{"formula": "Ge-substituted cubic BN (F-43m) ([Ge] = 1.3×10²¹ cm⁻³, 1.56% of N sites)", "case": "non-SOC calculation, ordered array of charge-neutral dopants, undoped r2SCAN cell parameters, dopant point group 3m", "xc": "r2SCAN", "remark": "not checked against measurements; another form is close in energy, and other methods may prefer it", "computed mean position of the lowest impurity band in the minority spin channel within the gap above E_VBM [eV]": 1.82, "computed minimum energy of the lowest spin-minority impurity band in the band gap, measured from the valence band maximum [eV]": 1.64, "computed maximum energy of the lowest minority-spin defect band in the gap above the valence band edge [eV]": 2.05, "electron filling of the lowest-energy minority-spin impurity band in the bandgap [%]": 100, "share on Ge of the lowest minority-spin impurity band in the gap [%]": 35, "contribution of the neighbors of Ge to the lowest minority-spin impurity band in the gap [%]": 28}
{"formula": "Ge-substituted cubic BN (F-43m) ([Ge] = 2.7×10²¹ cm⁻³, 3.12% of N sites)", "case": "non-SOC calculation, ordered array of charge-neutral dopants, undoped r2SCAN cell parameters, dopant point group 3m", "xc": "HSE06 on r2SCAN geometries", "remark": "not checked against measurements; another form is close in energy, and other methods may prefer it", "computed mean position of the lowest impurity band in the minority spin channel within the gap above E_VBM [eV]": 2.12, "computed minimum energy of the lowest spin-minority impurity band in the band gap, measured from the valence band maximum [eV]": 1.91, "computed maximum energy of the lowest minority-spin defect band in the gap above the valence band edge [eV]": 2.40, "electron filling of the lowest-energy minority-spin impurity band in the bandgap [%]": 100, "share on Ge of the lowest minority-spin impurity band in the gap [%]": 35, "contribution of the neighbors of Ge to the lowest minority-spin impurity band in the gap [%]": 29}
{"formula": "P6_3mc AlN with a substitutional C_Al concentration of 6.7×10²⁰ cm⁻³ (1.39% of Al sites)", "case": "neutral dopant superlattice, lattice fixed at the undoped r2SCAN value, Cs site, without SOC", "xc": "LAK on r2SCAN geometries", "remark": "not checked against measurements; another form is close in energy, and other methods may prefer it", "computed mean position of the lowest impurity band in the minority spin channel within the gap above E_VBM [eV]": 1.05, "computed minimum energy of the lowest spin-minority impurity band in the band gap, measured from the valence band maximum [eV]": 1.04, "computed maximum energy of the lowest minority-spin defect band in the gap above the valence band edge [eV]": 1.06, "electron filling of the lowest-energy minority-spin impurity band in the bandgap [%]": 100, "share on C of the lowest minority-spin impurity band in the gap [%]": 0.0, "contribution of the neighbors of C to the lowest minority-spin impurity band in the gap [%]": 69}
{"formula": "3C-SiC (F-43m) containing 3.0×10²¹ cm⁻³ of substitutional Cd_Si (6.25% of the Si sublattice)", "case": "non-SOC calculation, ordered array of neutral impurities, host at its undoped r2SCAN lattice constants", "xc": "r2SCAN", "remark": "not checked against measurements; its carriers are neither clearly free nor bound; the valence band edge is ill-defined", "computed mean position of the lowest impurity band in the minority spin channel within the gap above E_VBM [eV]": 0.29, "computed minimum energy of the lowest spin-minority impurity band in the band gap, measured from the valence band maximum [eV]": 0.12, "computed maximum energy of the lowest minority-spin defect band in the gap above the valence band edge [eV]": 0.85, "electron filling of the lowest-energy minority-spin impurity band in the bandgap [%]": 90, "share on Cd of the lowest minority-spin impurity band in the gap [%]": 21, "contribution of the neighbors of Cd to the lowest minority-spin impurity band in the gap [%]": 43}